First-principles data

Ge, Ti interstitial defect (Tiᵢ), at the measured lattice, charge +1, spin 3/2, about Td symmetry, nucleus: Ge with 4 Ge at 2.44 to 2.52 Å and 1 Ti at 2.88 Å, 2.88 Å from the atom with the most spin, mean of 6 alike by PBEsol on HSE06 geometries (remark: the isotropic part lacks core polarization) => ⁷³Ge Fermi contact hyperfine interaction 0.15 MHz, ⁷³Ge dipolar hyperfine constant T (A∥ = a_iso + 2T) -1.36 MHz